According to PBEsol, PbCdSe2 (Pmn2_1, No. 31) has a mean electron mass of 1.17 electron masses.
At the PBEsol level, BaSrHfPbO6 (F-43m, No. 216) shows a mean electron mass of 0.32 electron masses.
At the PBEsol level, Ag2GaAlS4 (Aem2) (remark: doubtful: the gap is so narrow that the bands may be inverted) shows a mean electron mass of 0.13 electron masses.
According to LDA, Al8P3As5 (Pm, No. 6) (-1.2% strain applied along the [001] axis) has a mean electron mass of 0.31 electron masses.
At the GFN1-xTB (tight binding) level, ZrTi3O8 (P2, No. 3) (+1.6% strain applied along the [001] axis) (remark: doubtful) shows a mean electron mass of 4.14 electron masses.
According to PBEsol, GeSi2N4 (Pm, No. 6) (+1% (100) biaxial strain) has a mean electron mass of 0.39 electron masses.
At the PBEsol level, LiAgGa2S4 (I-42m, No. 121) (+2.4% (001) biaxial strain) (remark: doubtful: the differences between the cells may be largely numerical noise or rounding) shows a mean electron mass of 0.22 electron masses.
At the PBEsol level, thallium fluoride (Pm-3m, No. 221) shows a mean electron mass of 0.20 electron masses.
At the SCAN level, Rb4SnO4 (P-1, No. 2) shows a mean electron mass of 0.42 electron masses.
At the PBEsol level, Al4PAs3 (Amm2, No. 38) shows a mean electron mass of 0.30 electron masses.
According to PBEsol, LaSbAl2O6 (I-42m) has a mean electron mass of 0.28 electron masses.
According to r2SCAN, In3GaH12 (R-3m, No. 166) has a mean electron mass of 0.28 electron masses.
At the MS2 level, ZrHf2SiO8 (P2, No. 3) shows a mean electron mass of 1.40 electron masses.
According to PBE+D3(BJ), ZnSnO2 (P4mm, No. 99) (remark: doubtful) has a mean electron mass of 0.32 electron masses.
According to rVV10+U, Hf3ZrO8 (I-42m, No. 121) (using the Hf3TiO8 cell parameters) has a mean electron mass of 1.00 electron masses.
According to PBEsol, In3GaP4 (P3m1, No. 156) has a mean electron mass of 0.07 electron masses.
At the PBE level, Ge3Si3N8 (Pm, No. 6) (-1% (001) biaxial strain) shows a mean electron mass of 0.37 electron masses.
According to PBE, Cd4SSeTe2 (Pm, No. 6) (under 1.5 GPa pressure) has a mean electron mass of 0.06 electron masses.
At the PBEsol level, Li8SiGeO8 (Amm2, No. 38) (+1.6% strain applied along the [010] axis) shows a mean electron mass of 0.63 electron masses.
At the GLLB-SC level, Al4P2AsSb (Pmm2, No. 25) shows a mean electron mass of 0.29 electron masses.
At the PBE level, Sc5In2N7 (I4/mmm, No. 139) (+2% (110) biaxial strain, out-of-plane dimension fixed) (remark: doubtful: the gap is so narrow that the bands may be inverted) shows a mean electron mass of 0.26 electron masses.
According to r2SCAN, Pb5Cl2Br8 (P4/n) (remark: doubtful) has a mean electron mass of 0.97 electron masses.
According to r2SCAN+D4, In3GaSe4 (P3m1, No. 156) has a mean electron mass of 0.11 electron masses.
According to PBEsol, BaPbZr2O6 (P4/mmm, No. 123) (remark: doubtful) has a mean electron mass of 0.90 electron masses.